Simulation summary

Formula	Symmetry	Case	Theory	Classification margin from one-shot GW [eV]	E_inv (G0W0, negative for inverted bands) [eV]	Persistent inversion energy in the single-shot GW approximation [eV]
SbAs	Pbam	start: HSE06	G0W0@HSE06 with spin-orbit coupling	0.14	0.14	0.14